compound; symmetry; case; functional; remark; work function [eV]
FeSb2; Pnnm, No. 58; (0 0 1) surface, 4.7 Å film; DFT-LDA; doubtful; 4.4
IrCu; P-6m2; (11-20) surface, 4.0 Å film; GGA-PBEsol; -; 4.6
CuTiO2; R-3m, No. 166; (11-20) surface, 8.7 Å film; GGA-PBE; -; 3.4
WCr2P3; P-6m2, No. 187; (11-20) surface, 9.3 Å film; GGA-PBE; doubtful; 4.7
Mo6C5; C2/m; (110) surface, 8.9 Å film; GGA-PBE; -; 4.0
naquite (FeSi); -; (0 0 1) surface, 11.1 Å film; r2SCAN meta-GGA; doubtful; 4.6
NiAs-type PtSb; P63/mmc; (10-10) surface, 7.3 Å film; GGA-PBE; -; 4.6
WTiC2; R-3m, No. 166; (10-10) surface, 4.4 Å film; DFT-LDA; -; 4.8